| Formula | Space group | Theory | Net magnetic moment [μB/atom] |
|---|---|---|---|
| AgZn2AlO4 | Pmn21 | r2SCAN+rVV10 | 0.00 |